Simulation summary

Crystal & Space group & Case & Theory & Remark & ²⁹Si Fermi contact term [MHz] & ²⁹Si anisotropic hyperfine parameter b (with A∥ = a + 2b) [MHz] \\
\hline
4H-silicon carbide & P6_3mc & silicon interstitial, 4H polytype, charge -1, spin 1/2, about C1 symmetry, nucleus: Si with 4 C at 1.82 to 1.91 Å and 1 Si at 2.48 Å, 2.48 Å from the atom with the most spin & HSE06 & this charge is never the stable one; the isotropic part lacks core polarization & -20.8 & -0.25 \\
diamond cubic silicon & Fd-3m & defect pair of a substitutional nitrogen impurity and a substitutional gold impurity, charge -1, spin 1/2, about Cs symmetry, nucleus: Si with 4 Si at 2.35 to 2.37 Å, 3.78 Å from the atom with the most spin, mean of 2 alike & DD-PBE0 on HSE06 geometries & the isotropic part lacks core polarization & -24.1 & -3.72 \\
β-silicon nitride & - & silicon-site tin, charge -1, spin 1/2, about Cs symmetry, nucleus: Si with 4 N at 1.69 to 1.77 Å, 3.0 Å from the atom with the most spin, mean of 2 alike & HSE06 & this charge is never the stable one; the isotropic part lacks core polarization & -2.18 & -0.96 \\
α-quartz SiO2 & P3221 & Cu on Si's site, charge -2, spin 1/2, about C2 symmetry, nucleus: Si with 4 O at 1.56 to 1.65 Å, 3.12 Å from the atom with the most spin, mean of 2 alike & r2SCAN on HSE06 geometries & the isotropic part lacks core polarization & -4.28 & -0.84 \\
zinc-blende Si0.5Ge0.5 & - & silicon–germanium divacancy, an ordered alloy, charge -3, spin 1/2, about C1 symmetry, nucleus: Si with 4 Ge at 2.41 to 2.45 Å, 5.69 Å from the atom with the most spin & r2SCAN on HSE06 geometries & sensitive to the k-mesh; the isotropic part lacks core polarization & -38.8 & -5.03 \\
sinoite (disilicon dinitride oxide) & - & nitrogen-site carbon, charge 0, spin 1/2, about C1 symmetry, nucleus: Si with 1 O at 1.62 Å and 3 N at 1.71 to 1.73 Å, 4.42 Å from the atom with the most spin & r2SCAN on HSE06 geometries & the isotropic part lacks core polarization & -5.88 & -0.62 \\